trigonal AlBN2(11-20) surface (P3m1, No. 156), 5.7 Å thick; PBE0@PBE; E_vac − E_CBM 2.06 eV
ZrSn3Se7S (Cm); HSE; theoretical electronic band gap 0.89 eV
ruthenium metal (Ru), film with its surfaces parallel to the (0001) planes, thickness t ≈ 13 Å; LDA (VWN); theoretical electronic band gap 0.00 eV
trigonal Mo4S5Se3 (P3m1, No. 156), substitutional W on the Mo site (site 1 of 4), site fraction 1/12; vdW-DF (remark: doubtful: it includes the strain energy of another functional's geometry); substitution energy 0.32 eV
monoclinic silver indium bismuth oxide Ag3In2BiO6 (C2/m, No. 12), neutral interstitial Bi, 36-atom simulation cell; GGA-PBEsol; max. displacement of host atoms 1.464 Å
tetragonal Hf4CN3 (I4/mmm, No. 139); rVV10 (remark: doubtful: it includes the strain energy of another functional's geometry); formation energy from the elements -1.60 eV per atom
rhombohedral antimony(III) telluride (Sb2Te3) (R-3m, No. 166), 2D sheet, 1-layer-thick film; HSE; E_vac − E_CBM 4.08 eV
W2MoSi6 (Fmmm), (010) surface, 7.9 Å film; GGA-PBE; average DOS within approximately ±0.2 eV of the Fermi level 0.591 states/eV per atom